transition-state theory on HSE06-D3(BJ)//r²SCAN+rVV10 predicts that the reaction Zn(C2H5)2(g) → ZnC2H5* + C2H5* (dissociative adsorption; ZnC2H5 goes to the As atom and C2H5 to the In atom) at a threefold atom at the trench's edge and the dimer atom that it bears (bare In and bare As) on clean (001) surface of InAs in the β2(2×4) structure (A = 2.96 nm² per surface cell) (remark: r2SCAN+rVV10 missed its lab check on barriers) has a log10 of the rate constant of crossing the barrier in s⁻¹ (from the adsorbed state, 400 °C) of 8.8, a log10 of the rate constant of crossing the barrier in s⁻¹ (from the adsorbed state, 550 °C) of 9.4 and a log10 of the rate constant of crossing the barrier in s⁻¹ (from the adsorbed state, 700 °C) of 9.8. transition-state theory on r²SCAN+rVV10 gives the reaction C5H5* + H* → CpH (ligand's removal by adsorbed hydrogen; following CpH → C5H5* + H*) on clean Ta(110) (A = 1.23 nm² per surface cell) (remark: not checked against measurements; the products lie above the transition state) a log10 of the rate constant of crossing the barrier in s⁻¹ (100 °C) of -2.4, a log10 of the rate constant of crossing the barrier in s⁻¹ (200 °C) of 0.9, a log10 of the rate constant of crossing the barrier in s⁻¹ (300 °C) of 3.1 and a log10 of the rate constant of crossing the barrier in s⁻¹ (400 °C) of 4.6. transition-state theory on ωB97M-V//r²SCAN+rVV10 with a CCSD(T) cluster correction gives the reaction O-H* + O-SiCl3* → (O)2SiCl2* + HCl (later ligand exchange; following O-H* + SiCl4 → O-SiCl3* + HCl; the grafted Si is bonded to one O of the surface) on α-cristobalite SiO$_2$(101) with single silanols (one OH per surface Si) at 4.9 per nm² (A = 1.63 nm² per surface cell) (remark: r2SCAN+rVV10 missed its lab check on barriers) a log10 of the rate constant of crossing the barrier in s⁻¹ (100 °C) of -8.6, a log10 of the rate constant of crossing the barrier in s⁻¹ (200 °C) of -4.3, a log10 of the rate constant of crossing the barrier in s⁻¹ (300 °C) of -1.6 and a log10 of the rate constant of crossing the barrier in s⁻¹ (400 °C) of 0.4. transition-state theory on HSE06-D3(BJ)//r²SCAN+rVV10 predicts that the etch step (*Ge)(*Si)Ge(OH)2 + H2O(g) + H2O(g) → (*Si)Ge(OH)3 + *GeH + H2O(g) (H2O breaking the Ge-Ge back bond, with a second H2O as the proton's relay; once the site has reacted with 1 H2O) on hydrogen-passivated Si$_{0.5}$Ge$_{0.5}$(100)-2×1 surface with a single H bonded to every dimer atom (at the Ge (initially O 1.79/1.80 Å, Si 2.40 Å, Ge 2.44 Å) where the 2.44 Å bond breaks, 1.22 nm² cell area) (remark: r2SCAN+rVV10 missed its lab check on barriers; one random arrangement of the alloy) has a log10 of the rate constant of crossing the barrier in s⁻¹ (from the adsorbed state, 25 °C) of -25.7, a log10 of the rate constant of crossing the barrier in s⁻¹ (from the adsorbed state, 250 °C) of -9.8 and a log10 of the rate constant of crossing the barrier in s⁻¹ (from the adsorbed state, 600 °C) of -1.3. transition-state theory on HSE06-D3(BJ)//r²SCAN+rVV10 predicts that the reaction H* + H* → H2(g) (recombinative desorption) at facing atoms of two dimer rows (Ge-H and Sn-H) on hydrogen-terminated Ge(001)-2×1 surface (A = 2.56 nm² per surface cell) (remark: r2SCAN+rVV10 missed its lab check on barriers) has a log10 of the rate constant of crossing the barrier in s⁻¹ (300 °C) of -1.7, a log10 of the rate constant of crossing the barrier in s⁻¹ (400 °C) of 0.5 and a log10 of the rate constant of crossing the barrier in s⁻¹ (500 °C) of 2.2. transition-state theory on HSE06-D3(BJ)//r²SCAN+rVV10 predicts that the ligand transfer O* + MoF6 → O-MoF5* + F*, which hands F to a top Ti atom (originally bonded to 5 O) on (110)-oriented rutile TiO$_2$ with a bare surface (surface area of 1.15 nm² per cell) (remark: not checked against measurements; a barrierless path may exist; its electronic state is in doubt; sensitive to the slab's thickness) has a log10 of the rate constant of crossing the barrier in s⁻¹ (from the adsorbed state, 150 °C) of 7.1, a log10 of the rate constant of crossing the barrier in s⁻¹ (from the adsorbed state, 250 °C) of 8.0 and a log10 of the rate constant of crossing the barrier in s⁻¹ (from the adsorbed state, 350 °C) of 8.6. transition-state theory on rev-vdW-DF2//r²SCAN+rVV10 predicts that the reaction SiH(NMe2)3 → SiH(NMe2)2* + NMe2* (dissociative adsorption) on adsorbate-free Ge(100) reconstructed p(2×2) with buckled dimers (A = 1.28 nm² per surface cell) (remark: r2SCAN+rVV10 missed its lab check on barriers; a higher saddle may lie on the way) has a log10 of the rate constant of crossing the barrier in s⁻¹ (from the adsorbed state, 100 °C) of 0.0, a log10 of the rate constant of crossing the barrier in s⁻¹ (from the adsorbed state, 200 °C) of 2.7, a log10 of the rate constant of crossing the barrier in s⁻¹ (from the adsorbed state, 300 °C) of 4.4 and a log10 of the rate constant of crossing the barrier in s⁻¹ (from the adsorbed state, 400 °C) of 5.7. transition-state theory on r²SCAN+rVV10 gives the etch step (*Si)2(*SiF)SiF → the surface without it + SiF2(g) (SiF2 leaving, with its neighbour's F; doped with As; As in place of a subsurface Si, two bonds from the site) on fluorine-passivated Si(100)-2×1 surface with one fluorine atom on each dimer atom (simulation cell of 1.18 nm²) (remark: this method missed its lab check on barriers; a state is metallic, and so sensitive to the k-mesh; for the first to leave a perfect terrace; for very heavy doping, and the dopant's effect is uncertain by about 0.1 eV; the products lie above the transition state; the saddle may be that of another motion) a log10 of the rate constant of crossing the barrier in s⁻¹ (25 °C) of -49.5, a log10 of the rate constant of crossing the barrier in s⁻¹ (250 °C) of -21.3 and a log10 of the rate constant of crossing the barrier in s⁻¹ (600 °C) of -6.2.